Calculated properties

α-cristobalite SiO₂(101) slab with 4.9 single Si–OH groups per square nanometer of surface, reaction O-B(NMe2)2* + H2O → O-B(NMe2)(OH)* + HNMe2 (co-reactant's ligand exchange; following O-H* + B(NMe2)3 → O-B(NMe2)2* + HNMe2; the grafted B is bonded to one O of the surface), cell area 1.63 nm²; HSE06-D3(BJ)//r²SCAN+rVV10 with a CCSD(T) cluster correction (remark: not checked against measurements); E_ads before reaction (negative = bound) -0.70 eV; final-state energy with the by-product desorbed, referenced to the isolated reactants -0.23 eV; reaction energy ΔE from non-interacting reactants to adsorbed products, desorption not included -0.93 eV; ΔE_des (gaseous product) 0.70 eV
Ge(100)-(2×1) with H-Ge-Ge-H surface dimers, reaction Ge-H* + SiH2Cl2 → Ge-SiH2Cl* + HCl (ligand exchange on a hydrogen-ended surface), 1.28 nm² supercell; HSE06-D3(BJ)//r²SCAN+rVV10 (remark: not checked against measurements); reactant adsorption energy (negative if bound) -0.44 eV; energy change on going from the separated reactants to the separated products 0.32 eV; product-complex energy relative to the separated reactants (products adsorbed, not yet desorbed) 0.06 eV; energy required to desorb the gaseous product 0.26 eV
unpassivated Si(111)-2×2 with adatoms and rest atoms, etch step SF6(g) → 2 F (each on 1 Si) + SF4 (near the surface, with no covalent bond to it), with the surface's Si-Si parted (SF6 breaking its S-F bond), 1.54 nm² supercell; r²SCAN+rVV10 (remark: not checked against measurements); reactant adsorption energy before reaction (negative means binding) -0.27 eV; energy of the product relative to the separated reactants -4.31 eV